single Zr-for-Ni substitution 2.1 Å under the mixed Al–Ni termination of NiAl(110); BEEF-vdW on rescaled rev-vdW-DF2 geometries (remark: the same calculation in rev-vdW-DF2 missed its lab check on pure metals); substitution energy of Zr for Ni relative to solid Zr and ferromagnetic bulk Ni 1.96 eV; energy of the impurity at this site relative to the same kind of site 4.2 Å deep (negative means more stable here) -0.46 eV
non-crystalline SiO₂, reaction Si-O + CH3OH → Si-OCH3 + H-O of one molecule with one Si-O bond, at one 1.62 Å bond picked for a low product, with the attacked Si bonded to 4 O, and the leaving O to 2 Si at an angle of 143° to the bond, at the transition state; r2SCAN+rVV10 (remark: a learned potential made the glass); imaginary wavenumber ν̃‡ with the spectator glass atoms fixed 614 1/cm; separation between the Si under attack and the departing O 2.09 angstrom; Si(attacked)–O(molecule) distance 1.76 angstrom; separation of the migrating hydrogen from the molecule-derived oxygen 1.13 angstrom; leaving O–transferred H separation 1.30 angstrom
added W atom in a-Ta₅₀Si₂₀N₃₀, atom relaxed after insertion at the largest voids, unweighted mean over sites; r2SCAN (remark: a learned potential made the glass); Bader effective charge of W at its stable site, positive for electron loss 0.25 e; atoms-in-molecules (AIM) volume of W at its stable site 15.8 Å³; magnetic moment on W at its relaxed site 0.0 μB; d_min(W–X) at rest, X = any neighbouring atom 2.16 angstrom
gas-phase EI fragmentation pathway HNCO + e⁻ → HNC + O⁺ + 2e⁻, parent molecule: isocyanic acid; r2SCAN-D4//ωB97X-D3(BJ); thermochemical threshold at 0 K 19.83 eV
splitting of chemisorbed SiH₂Br₂ into adsorbed SiHBr₂ and a hydrogen adatom on Si-terminated TaSi₂(101̄2); rev-vdW-DF2 (remark: not checked against measurements); ΔE_rxn (species adsorbed separately) -0.36 eV
amorphous In-Ga-Zn oxide (In:Ga:Zn = 2:2:1), O atom (bonded to 2 In and 1 Ga at 1.86 to 2.23 Å), defect-free, quenched sample 4; LAK on r2SCAN geometries (remark: such values missed their lab check; a learned potential made the glass); electric quadrupole coupling constant C_Q of the O-17 nucleus 5.31 MHz
RuCl(CO)₃(a) → RuCl(CO)₂(a) + CO(a) on the (110) face of CsCl-prototype RuSi terminated by both Ru and Si; rev-vdW-DF2 (remark: the saddle has no imaginary mode on a rigid slab); r(Ru···C) of the scissile bond in the transition structure 3.30 angstrom; total net Bader charge of the adsorbed species in the TS geometry -0.88 e; ΔZPE‡ (forward) -0.02 eV
splitting of chemisorbed CH₃CH₂CHC into adsorbed CH₃CHCHC and a hydrogen adatom on Si-terminated CoSi₂(111); rev-vdW-DF2 (remark: this method missed its lab check); barrier height from the adsorbed reactant to the transition state 0.98 eV
gas-phase dissociation AlMe3 → AlMe2 + CH3; PBE0-D3(BJ)//ωB97X-D3(BJ) (remark: not checked against measurements); energy required to break the bond at T = 0 K 3.38 eV
a-HfO₂ (6.7 OH/nm²), reaction [C5H7O2]* + Hf(OtBu)4 → OtBu* + [C5H7O2]Hf(OtBu)3* (Hf(OtBu)4 = tetrakis(tert-butoxo)hafnium) at a full inhibitor layer of acetylacetone (enol) (bound by Hacac + OH* → C5H7O2* + H2O; 3.3 per nm²), at a gas pressure of 10 Pa, in a 1.19 nm² simulation cell; transition-state theory on ωB97M-V//r2SCAN+rVV10 (remark: not checked against measurements; a higher saddle may lie on the way; a product has no bond to the surface, and might desorb; an unconfirmed saddle; crowded by its periodic images; one patch of a glass that a learned potential made; with estimated vibrations); log10 of the net turnover frequency in s⁻¹ at 150 °C, neglecting competing reactions -33.5; log10 of the net turnover frequency in s⁻¹ at 250 °C, neglecting competing reactions -28.7; log10 of the net turnover frequency in s⁻¹ at 350 °C, neglecting competing reactions -25.4
self-trapped holes (a peroxide at charge +2) in amorphous In-Ga-Zn oxide (In:Ga:Zn = 3:2:1), Fermi level at the conduction band minimum, against the perfect film; DD-PBE0 (remark: a learned potential made the glass; not checked against measurements, and a related check on crystals missed); standard deviation over sites at the top of the valence band of the formation energy (charge +2) 0.34 eV
Si(111), with one F on each top Si atom, etch step (*Si)3SiF + H(g) → (*Si)2SiHF + *Si• (H• breaking the Si-Si back bond), 1.15 nm² cell; HSE06-D3(BJ)//r2SCAN+rVV10 (remark: not checked against measurements); adsorption energy of the reactant in the initial state, negative when bound -0.01 eV